amorphous mixed oxide of indium, gallium and zinc in the atomic proportions 2:1:2, O atom (bonded to 3 In and 1 Ga; 3.74 Å from the defect) at an O vacancy (charge +2; the missing O was bonded to 2 In and 1 Zn; nearest metals In at 2.3 Å, In at 2.4 Å, Zn at 2.8 Å, In at 2.8 Å and In at 3.1 Å) | r²SCAN (remark: such values missed their lab check; a learned potential made the glass) | quadrupole coupling C_Q of ¹⁷O: -2.37 MHz | field-gradient asymmetry η: 0.28